Simulation summary

Sr2Pt10H in Cmmm, orthorhombic was studied in r2SCAN+rVV10, from the Fermi surface, where its average Drude plasma frequency equals 4.58 eV.
Within r2SCAN, from the Fermi surface, ScCoC2 in P4/nmm, tetragonal is found to have an average Drude plasma frequency of 2.81 eV.
CaCdZn4 in P-6m2, hexagonal was studied in r2SCAN, from the Fermi surface, where its average Drude plasma frequency equals 5.83 eV.
BaGa2H2 in P-3m1, trigonal was studied in r2SCAN+rVV10, from the Fermi surface, where its average Drude plasma frequency equals 1.29 eV.
Y2Zn3Si in P6/mmm was studied in r2SCAN+rVV10, from the Fermi surface, where its average Drude plasma frequency equals 4.30 eV.
Within r2SCAN+rVV10, from the Fermi surface, Ca2Tl5N in P-3m1 is found to have an average Drude plasma frequency of 4.10 eV.
Within r2SCAN, from the Fermi surface, La3VC3 in Cmcm is found to have an average Drude plasma frequency of 1.52 eV.
Mg3Ni20P6 in Fm-3m, cubic was studied in r2SCAN, from the Fermi surface, where its average Drude plasma frequency equals 1.16 eV.